{"compound": "gaseous La(ptac)3(bipy)", "system": "from the crystal with space group P-1, 2 formula units per primitive cell, hypothetical packing copied from the Ce analogue", "method": "rev-vdW-DF2", "dipole moment [D]": 13.93, "mean bond length ⟨d(La–O)⟩ [Å]": 2.461, "mean bond length ⟨d(La–N)⟩ [Å]": 2.721}
{"compound": "gaseous Eu(C4H14NSi2)3(thf)2 (C4H14NSi2 has SMILES C[SiH](C)[N-][SiH](C)C)", "system": "from the crystal with space group P21/c, 4 formula units per primitive cell", "method": "rev-vdW-DF2", "dipole moment [D]": 1.41, "mean bond length ⟨d(Eu–N)⟩ [Å]": 2.310, "mean bond length ⟨d(Eu–O)⟩ [Å]": 2.443}
{"compound": "gaseous GeH3CH2CHCH2", "method": "ωB97X-D3(BJ)", "dipole moment [D]": 0.48}
{"compound": "gaseous IrH(acac)(SH)(CO)", "system": "acac: acetylacetonate", "method": "ωB97X-D3(BJ)", "dipole moment [D]": 5.52}
{"compound": "gaseous triplet Rh(SiH3)2Cl3", "method": "ωB97X-D3(BJ)", "remark": "a species has a lower, rearranged form; a species is a high-lying triplet, not what would really form", "dipole moment [D]": 2.07}
{"compound": "gaseous Mo(CH3O)Br3", "method": "ωB97X-D3(BJ)", "dipole moment [D]": 3.40}
{"compound": "gaseous Mn(C11H12N)(CO)3", "system": "from the crystal with space group P-1, 2 formula units per primitive cell", "method": "rev-vdW-DF2", "dipole moment [D]": 5.29, "lowest harmonic vibrational wavenumber [cm⁻¹]": 25, "mean bond length ⟨d(Mn–C)⟩ [Å]": 2.033}
{"compound": "gaseous Ta(NH2)3F2", "method": "ωB97X-D3(BJ)", "dipole moment [D]": 0.00}
{"compound": "gaseous Hf(C6H6NO)2(OtBu)2 (C6H6NO has SMILES [O-]Cc1ccccn1)", "system": "from the crystal with space group P21/c, 8 formula units per primitive cell, hypothetical packing copied from the Ti analogue", "method": "rev-vdW-DF2", "dipole moment [D]": 6.97, "mean bond length ⟨d(Hf–O)⟩ [Å]": 1.991, "mean bond length ⟨d(Hf–N)⟩ [Å]": 2.390}
{"compound": "gaseous TaH2Cp2Cl", "method": "ωB97X-D3(BJ)", "dipole moment [D]": 5.29}
{"compound": "gaseous Yb2(dme)2(C3HF6O)6 (C3HF6O has SMILES [O-]C(C(F)(F)F)C(F)(F)F)", "system": "from the crystal with space group P21/c, 2 formula units per primitive cell, an ordered model of a disordered crystal", "method": "rev-vdW-DF2", "dipole moment [D]": 0.00, "mean bond length ⟨d(Yb–O)⟩ [Å]": 2.237, "average Yb-Yb separation across bridges [Å]": 3.698}
{"compound": "gaseous GeH2ClSiH2Cl", "method": "ωB97X-D3(BJ)", "dipole moment [D]": 0.87}
{"compound": "gaseous TiH2CpCl", "method": "ωB97X-D3(BJ)", "dipole moment [D]": 3.48}
{"compound": "gaseous Si(CH3)(N(CH3)2)(OCH3)2", "method": "ωB97X-D3(BJ)", "dipole moment [D]": 0.20}
{"compound": "gaseous Rh(NH2)F5", "method": "ωB97X-D3(BJ)", "remark": "spin-contaminated", "dipole moment [D]": 7.06}
{"compound": "gaseous WO(OH)BrCl2", "method": "ωB97X-D3(BJ)", "dipole moment [D]": 2.64}
{"compound": "gaseous SiH2F2", "method": "ωB97X-D3(BJ)", "dipole moment [D]": 1.51}
{"compound": "gaseous Ta(C2H5)2F3", "method": "ωB97X-D3(BJ)", "dipole moment [D]": 2.24}
{"compound": "gaseous Mo(NH2NH)Cp(CO)3", "method": "ωB97X-D3(BJ)", "dipole moment [D]": 1.90}
{"compound": "gaseous GaC7H16N, the monomer of Ga2(C5H10N)2(Me)4 (C5H10N has SMILES [NH-]C1CCCC1)", "system": "from the crystal with space group P21, hypothetical packing copied from the Al analogue", "method": "rev-vdW-DF2", "dipole moment [D]": 0.16, "lowest harmonic vibrational wavenumber [cm⁻¹]": 10}
{"compound": "gaseous Ir(OH)2F4", "method": "ωB97X-D3(BJ)", "dipole moment [D]": 3.01}
{"compound": "gaseous Ir(cyclo[CH2CH2CHCHCH2CHCHCH])Cp", "method": "ωB97X-D3(BJ)", "dipole moment [D]": 1.19}
{"compound": "gaseous RhO(MeCp)", "method": "ωB97X-D3(BJ)", "dipole moment [D]": 5.31}
{"compound": "gaseous Co(EtCp)F", "system": "name: (ethylcyclopentadienyl)fluorocobalt", "method": "ωB97M-V without VV10//ωB97X-D3(BJ)", "dipole moment [D]": 3.24}
{"compound": "gaseous BBr3(NHMe2)", "system": "name: tribromo(dimethylamine)boron", "method": "ωB97M-V without VV10//ωB97X-D3(BJ)", "dipole moment [D]": 6.48}
{"compound": "gaseous CoCp(PMe3)", "system": "name: (cyclopentadienyl)(trimethylphosphine)cobalt", "method": "ωB97M-V without VV10//ωB97X-D3(BJ)", "dipole moment [D]": 4.21}
{"compound": "gaseous Ir(CH3N(CH3)NH)(CO)3", "method": "ωB97X-D3(BJ)", "dipole moment [D]": 1.92}
{"compound": "gaseous Cu(CH3N(CH3)CH2CH(CH2)O)(dmap)", "system": "dmap: 1-dimethylamino-2-propoxide", "method": "ωB97X-D3(BJ)", "remark": "a species has a lower, rearranged form", "dipole moment [D]": 2.84}
{"compound": "gaseous IrH(hfac)I(CO)2", "system": "hfac: hexafluoroacetylacetonate", "method": "ωB97X-D3(BJ)", "dipole moment [D]": 3.55}
{"compound": "gaseous NbBrF4", "method": "ωB97X-D3(BJ)", "dipole moment [D]": 1.09}
{"compound": "gaseous W(CH3O)3Br2", "method": "ωB97X-D3(BJ)", "dipole moment [D]": 2.74}
{"compound": "gaseous Hf(NHMe)(NMe2)3", "system": "name: tris(dimethylamido)(methylamido)hafnium", "method": "ωB97M-V without VV10//ωB97X-D3(BJ)", "dipole moment [D]": 0.37}